Simulation summary

a collision-limit estimate on r2SCAN-D4//PBE0-D3(BJ) predicts that the gas-phase reaction SnI2 → SnI + I (remark: not checked against measurements; spin-orbit coupling is treated only roughly) has a log10 of an upper bound on the high-pressure rate constant in s⁻¹ (200 °C) of -12.6, a log10 of an upper bound on the high-pressure rate constant in s⁻¹ (300 °C) of -7.7 and a log10 of an upper bound on the high-pressure rate constant in s⁻¹ (400 °C) of -4.2. a collision-limit estimate on ωB97M-V//PBE0-D3(BJ) predicts that the gas-phase reaction TeI → Te + I (remark: not checked against measurements; spin-orbit coupling is treated only roughly) has a log10 of an upper bound on the high-pressure rate constant in s⁻¹ (200 °C) of -3.8, a log10 of an upper bound on the high-pressure rate constant in s⁻¹ (300 °C) of -0.6 and a log10 of an upper bound on the high-pressure rate constant in s⁻¹ (400 °C) of 1.6. a collision-limit estimate on PBE0-D3(BJ) gives the gas-phase reaction SbCl2(NEt2) → SbCl2 + NEt2 (remark: not checked against measurements) a log10 of an upper bound on the high-pressure rate constant in s⁻¹ (200 °C) of -5.2, a log10 of an upper bound on the high-pressure rate constant in s⁻¹ (300 °C) of -0.9 and a log10 of an upper bound on the high-pressure rate constant in s⁻¹ (400 °C) of 2.1. a collision-limit estimate on PBE0-D3(BJ) gives the gas-phase reaction Ta(CF3)F4 → Ta(CF3)F3 + F (remark: not checked against measurements) a log10 of an upper bound on the high-pressure rate constant in s⁻¹ (200 °C) of -43.8, a log10 of an upper bound on the high-pressure rate constant in s⁻¹ (300 °C) of -33.1 and a log10 of an upper bound on the high-pressure rate constant in s⁻¹ (400 °C) of -25.6. a collision-limit estimate on ωB97M(2)//PBE0-D3(BJ) gives the gas-phase reaction BMe2(NH2) → BMe2 + NH2 (remark: not checked against measurements) a log10 of an upper bound on the high-pressure rate constant in s⁻¹ (200 °C) of -44.1, a log10 of an upper bound on the high-pressure rate constant in s⁻¹ (300 °C) of -33.0 and a log10 of an upper bound on the high-pressure rate constant in s⁻¹ (400 °C) of -25.2. a collision-limit estimate on r2SCAN-D4//PBE0-D3(BJ) gives the gas-phase reaction TiCl3Br → TiCl2Br + Cl (remark: not checked against measurements) a log10 of an upper bound on the high-pressure rate constant in s⁻¹ (200 °C) of -27.2, a log10 of an upper bound on the high-pressure rate constant in s⁻¹ (300 °C) of -19.5 and a log10 of an upper bound on the high-pressure rate constant in s⁻¹ (400 °C) of -14.0. a collision-limit estimate on CCSD(T)//PBE0-D3(BJ) gives the gas-phase reaction Ti(OMe)4(NMe3) → Ti(OMe)4 + NMe3 (remark: not checked against measurements) a log10 of an upper bound on the high-pressure rate constant in s⁻¹ (200 °C) of 11.1 and a log10 of an upper bound on the high-pressure rate constant in s⁻¹ (300 °C) of 12.4. a collision-limit estimate on r2SCAN-D4//PBE0-D3(BJ) predicts that the gas-phase reaction HfCp(NEtMe)3 → HfCp(NEtMe)2 + NEtMe (remark: not checked against measurements) has a log10 of an upper bound on the high-pressure rate constant in s⁻¹ (200 °C) of -17.6, a log10 of an upper bound on the high-pressure rate constant in s⁻¹ (300 °C) of -11.0 and a log10 of an upper bound on the high-pressure rate constant in s⁻¹ (400 °C) of -6.3. a collision-limit estimate on ωB97M-V//PBE0-D3(BJ) predicts that the gas-phase reaction SiMe2(NMe2)2 → SiMe2(NMe2) + NMe2 (remark: not checked against measurements) has a log10 of an upper bound on the high-pressure rate constant in s⁻¹ (200 °C) of -24.5, a log10 of an upper bound on the high-pressure rate constant in s⁻¹ (300 °C) of -16.7 and a log10 of an upper bound on the high-pressure rate constant in s⁻¹ (400 °C) of -11.2. a collision-limit estimate on r2SCAN-D4//PBE0-D3(BJ) gives the gas-phase reaction BiEt3 → BiEt2 + Et (remark: not checked against measurements) a log10 of an upper bound on the high-pressure rate constant in s⁻¹ (200 °C) of 0.6, a log10 of an upper bound on the high-pressure rate constant in s⁻¹ (300 °C) of 4.0 and a log10 of an upper bound on the high-pressure rate constant in s⁻¹ (400 °C) of 6.4. a collision-limit estimate on r2SCAN-D4//PBE0-D3(BJ) gives the gas-phase reaction SnF4 → SnF3 + F (remark: not checked against measurements) a log10 of an upper bound on the high-pressure rate constant in s⁻¹ (200 °C) of -30.5, a log10 of an upper bound on the high-pressure rate constant in s⁻¹ (300 °C) of -22.1 and a log10 of an upper bound on the high-pressure rate constant in s⁻¹ (400 °C) of -16.2. a collision-limit estimate on r2SCAN-D4//PBE0-D3(BJ) predicts that the gas-phase reaction Ge(vinyl)4 → Ge(vinyl)3 + vinyl (remark: not checked against measurements) has a log10 of an upper bound on the high-pressure rate constant in s⁻¹ (200 °C) of -15.5, a log10 of an upper bound on the high-pressure rate constant in s⁻¹ (300 °C) of -9.4 and a log10 of an upper bound on the high-pressure rate constant in s⁻¹ (400 °C) of -5.1. a collision-limit estimate on ωB97M-V//PBE0-D3(BJ) predicts that the gas-phase reaction ZnCpMe → ZnCp + Me (remark: not checked against measurements) has a log10 of an upper bound on the high-pressure rate constant in s⁻¹ (200 °C) of -15.4, a log10 of an upper bound on the high-pressure rate constant in s⁻¹ (300 °C) of -9.5 and a log10 of an upper bound on the high-pressure rate constant in s⁻¹ (400 °C) of -5.3. a collision-limit estimate on ωB97M(2)//PBE0-D3(BJ) gives the gas-phase reaction InCl3(OMe2) → InCl3 + Me2O (remark: not checked against measurements) a log10 of an upper bound on the high-pressure rate constant in s⁻¹ (200 °C) of 6.3, a log10 of an upper bound on the high-pressure rate constant in s⁻¹ (300 °C) of 8.3 and a log10 of an upper bound on the high-pressure rate constant in s⁻¹ (400 °C) of 9.7. a collision-limit estimate on CCSD(T)//PBE0-D3(BJ) predicts that the gas-phase reaction AuMe3(NH3) → AuMe3 + NH3 (remark: not checked against measurements) has a log10 of an upper bound on the high-pressure rate constant in s⁻¹ (200 °C) of 5.6, a log10 of an upper bound on the high-pressure rate constant in s⁻¹ (300 °C) of 7.7 and a log10 of an upper bound on the high-pressure rate constant in s⁻¹ (400 °C) of 9.1. a collision-limit estimate on PBE0-D3(BJ) predicts that the gas-phase reaction VF3 → VF2 + F (remark: not checked against measurements) has a log10 of an upper bound on the high-pressure rate constant in s⁻¹ (200 °C) of -37.9, a log10 of an upper bound on the high-pressure rate constant in s⁻¹ (300 °C) of -28.5 and a log10 of an upper bound on the high-pressure rate constant in s⁻¹ (400 °C) of -21.9. a collision-limit estimate on ωB97M-V//PBE0-D3(BJ) gives the gas-phase reaction GeMe3(NEtMe) → GeMe3 + NEtMe (remark: not checked against measurements) a log10 of an upper bound on the high-pressure rate constant in s⁻¹ (200 °C) of -14.5, a log10 of an upper bound on the high-pressure rate constant in s⁻¹ (300 °C) of -8.6 and a log10 of an upper bound on the high-pressure rate constant in s⁻¹ (400 °C) of -4.4. a collision-limit estimate on r2SCAN-D4//PBE0-D3(BJ) gives the gas-phase reaction Ru(CO)4(py) → Ru(CO)4 + pyridine (py: pyridine) (remark: not checked against measurements) a log10 of an upper bound on the high-pressure rate constant in s⁻¹ (200 °C) of 5.6, a log10 of an upper bound on the high-pressure rate constant in s⁻¹ (300 °C) of 7.9 and a log10 of an upper bound on the high-pressure rate constant in s⁻¹ (400 °C) of 9.4. a collision-limit estimate on ωB97M(2)//PBE0-D3(BJ) predicts that the gas-phase reaction Si(NMe2)2(OH)2 → Si(NMe2)2(OH) + OH (remark: not checked against measurements) has a log10 of an upper bound on the high-pressure rate constant in s⁻¹ (200 °C) of -43.6, a log10 of an upper bound on the high-pressure rate constant in s⁻¹ (300 °C) of -32.8 and a log10 of an upper bound on the high-pressure rate constant in s⁻¹ (400 °C) of -25.1. a collision-limit estimate on ωB97M-V//PBE0-D3(BJ) predicts that the gas-phase reaction TaF5(AsH3) → TaF5 + AsH3 (remark: not checked against measurements) has a log10 of an upper bound on the high-pressure rate constant in s⁻¹ (200 °C) of 12.8. a collision-limit estimate on ωB97M(2)//PBE0-D3(BJ) gives the gas-phase reaction SiMe3(SiMe3) → SiMe3 + SiMe3 (remark: not checked against measurements) a log10 of an upper bound on the high-pressure rate constant in s⁻¹ (200 °C) of -17.4, a log10 of an upper bound on the high-pressure rate constant in s⁻¹ (300 °C) of -10.9 and a log10 of an upper bound on the high-pressure rate constant in s⁻¹ (400 °C) of -6.4. a collision-limit estimate on ωB97M(2)//PBE0-D3(BJ) predicts that the gas-phase reaction AlMeCl2(NMe3) → AlMeCl2 + NMe3 (remark: not checked against measurements) has a log10 of an upper bound on the high-pressure rate constant in s⁻¹ (200 °C) of 1.4, a log10 of an upper bound on the high-pressure rate constant in s⁻¹ (300 °C) of 4.4 and a log10 of an upper bound on the high-pressure rate constant in s⁻¹ (400 °C) of 6.5. a collision-limit estimate on ωB97M-V//PBE0-D3(BJ) gives the gas-phase reaction Co(acac)2 → Co(acac) + acac (acac: acetylacetonato) (remark: not checked against measurements) a log10 of an upper bound on the high-pressure rate constant in s⁻¹ (200 °C) of -27.6, a log10 of an upper bound on the high-pressure rate constant in s⁻¹ (300 °C) of -19.2 and a log10 of an upper bound on the high-pressure rate constant in s⁻¹ (400 °C) of -13.2. a collision-limit estimate on CCSD(T)//PBE0-D3(BJ) gives the gas-phase reaction Zr(OMe)3(OiPr) → Zr(OMe)3 + OiPr (remark: not checked against measurements) a log10 of an upper bound on the high-pressure rate constant in s⁻¹ (200 °C) of -33.5, a log10 of an upper bound on the high-pressure rate constant in s⁻¹ (300 °C) of -24.1 and a log10 of an upper bound on the high-pressure rate constant in s⁻¹ (400 °C) of -17.5. a collision-limit estimate on PBE0-D3(BJ) predicts that the gas-phase reaction MoBr2 → MoBr + Br (remark: not checked against measurements) has a log10 of an upper bound on the high-pressure rate constant in s⁻¹ (200 °C) of -19.5, a log10 of an upper bound on the high-pressure rate constant in s⁻¹ (300 °C) of -13.4 and a log10 of an upper bound on the high-pressure rate constant in s⁻¹ (400 °C) of -9.1. a collision-limit estimate on ωB97M-V//PBE0-D3(BJ) predicts that the gas-phase reaction ZrCl3(OSiH3) → ZrCl3 + OSiH3 (remark: not checked against measurements) has a log10 of an upper bound on the high-pressure rate constant in s⁻¹ (200 °C) of -41.8, a log10 of an upper bound on the high-pressure rate constant in s⁻¹ (300 °C) of -31.2 and a log10 of an upper bound on the high-pressure rate constant in s⁻¹ (400 °C) of -23.8. a collision-limit estimate on ωB97M(2)//PBE0-D3(BJ) gives the gas-phase reaction MgCp(SiH3) → MgCp + SiH3 (remark: not checked against measurements) a log10 of an upper bound on the high-pressure rate constant in s⁻¹ (200 °C) of -9.4, a log10 of an upper bound on the high-pressure rate constant in s⁻¹ (300 °C) of -4.6 and a log10 of an upper bound on the high-pressure rate constant in s⁻¹ (400 °C) of -1.2. a collision-limit estimate on ωB97M-V//PBE0-D3(BJ) gives the gas-phase reaction [SrH2]2 → 2 SrH2 (remark: not checked against measurements) a log10 of an upper bound on the high-pressure rate constant in s⁻¹ (200 °C) of -8.1, a log10 of an upper bound on the high-pressure rate constant in s⁻¹ (300 °C) of -3.6 and a log10 of an upper bound on the high-pressure rate constant in s⁻¹ (400 °C) of -0.5. a collision-limit estimate on ωB97M(2)//PBE0-D3(BJ) predicts that the gas-phase reaction Mg(acac)2(NHMe2) → Mg(acac)2 + HNMe2 (acac: acetylacetonato) (remark: not checked against measurements) has a log10 of an upper bound on the high-pressure rate constant in s⁻¹ (200 °C) of 10.2, a log10 of an upper bound on the high-pressure rate constant in s⁻¹ (300 °C) of 11.6 and a log10 of an upper bound on the high-pressure rate constant in s⁻¹ (400 °C) of 12.5. a collision-limit estimate on PBE0-D3(BJ) gives the gas-phase reaction HfCl(OMe)3 → Hf(OMe)3 + Cl (remark: not checked against measurements) a log10 of an upper bound on the high-pressure rate constant in s⁻¹ (200 °C) of -37.6, a log10 of an upper bound on the high-pressure rate constant in s⁻¹ (300 °C) of -27.7 and a log10 of an upper bound on the high-pressure rate constant in s⁻¹ (400 °C) of -20.8. a collision-limit estimate on PBE0-D3(BJ) predicts that the gas-phase reaction WF6(PMe3) → WF6 + PMe3 (remark: not checked against measurements) has a log10 of an upper bound on the high-pressure rate constant in s⁻¹ (200 °C) of 10.4, a log10 of an upper bound on the high-pressure rate constant in s⁻¹ (300 °C) of 11.7 and a log10 of an upper bound on the high-pressure rate constant in s⁻¹ (400 °C) of 12.5. a collision-limit estimate on PBE0-D3(BJ) gives the gas-phase reaction Pb(OMe)2 → Pb(OMe) + OMe (remark: not checked against measurements) a log10 of an upper bound on the high-pressure rate constant in s⁻¹ (200 °C) of -9.8, a log10 of an upper bound on the high-pressure rate constant in s⁻¹ (300 °C) of -4.9 and a log10 of an upper bound on the high-pressure rate constant in s⁻¹ (400 °C) of -1.4.